{"formula": "FeTe", "case": "2D sheet", "xc": "DFT-PBE", "remark": "doubtful", "density of states within about 0.2 eV of the Fermi level [states/eV per atom]": 0.523, "spin polarisation near the Fermi level [%]": 11.18}
{"formula": "Sc5InN6", "sg": "P2/m", "xc": "DFT-PBE", "remark": "without LO-TO splitting", "top optical phonon [cm⁻¹]": 623}
{"formula": "HfZrO4", "sg": "P-4m2", "case": "uniaxially strained by +1.6% along [001]", "xc": "GW (G₀W₀@LDA)", "calculated smallest direct gap [eV]": 6.250}
{"formula": "Cd3SeTe2", "sg": "P3m1", "case": "-1.2% uniaxial strain along [0001]", "xc": "DFT (LDA)", "volume [Å³ per atom]": 31}
{"formula": "Ti3Ir3GeSi2", "sg": "P-6", "xc": "BLYP", "remark": "doubtful: it includes the strain energy of another functional's geometry", "energy of formation [eV per atom]": -0.7}
{"formula": "Mg2CdZnO4", "sg": "P3m1", "case": "P3m1 order with 30% unlike pairs", "xc": "DFT-PBE", "volume [Å³ per atom]": 13}
{"formula": "zinc-blende CdS", "sg": "F-43m", "case": "-1.5% biaxial strain in the (111) plane", "xc": "GW (G₀W₀@PBE)", "calculated band gap [eV]": 1.8, "experiment": "unstrained CdS (sphalerite, F-43m): band gap = 2.4 eV"}
{"formula": "Mg2SnS3", "sg": "Immm", "xc": "DFT-HSE06", "calculated band gap [eV]": 1.4}
{"formula": "Li2SbNbO6", "sg": "R3", "xc": "DFT-PBE", "density [g/cm³]": 5.028, "mean distance to the nearest neighbour [Å]": 1.977, "lattice constant a [Å]": 5.185, "lattice constant c [Å]": 13.81, "mean distance from the Sb site to its 6 nearest neighbours [Å]": 2.007}
{"formula": "2H-SiC", "sg": "P63mc", "case": "(10-10) in-plane biaxial strain of +1.6%", "xc": "PET-OMAD-S (machine-learned potential)", "energy relative to the unstrained cell [meV/atom]": 8.496, "mean in-plane stress, positive in tension [GPa]": 8.037}
{"formula": "orthorhombic ZnSiN2", "sg": "Pna21", "case": "-0.75% uniaxial strain along [100]", "xc": "DFT-PBEsol", "energy relative to the unstrained cell [meV/atom]": 0.593, "uniaxial stress, positive in tension [GPa]": -2.345}
{"formula": "GaAlN2", "sg": "P3m1", "case": "P3m1 configuration, 17% heteroatomic pairs", "xc": "PET-OMAD-S+D3(BJ) (machine-learned potential)", "energy of formation [eV per atom]": -1.1}